diamond cubic silicon, vacancy, charge -1, spin 1/2, about C2v symmetry, nucleus: Si with 4 Si at 2.35 to 2.36 Å, 3.99 Å from the atom with the most spin, mean of 4 alike / DD-PBE0 on HSE06 geometries (remark: not the lowest state that a search found; the ground state is unsure; the isotropic part lacks core polarization) / isotropic HFCC of ²⁹Si: -11.7 MHz / ²⁹Si anisotropic HFCC A$_{aniso}$ (A∥ = A$_{iso}$ + 2A_aniso): -2.18 MHz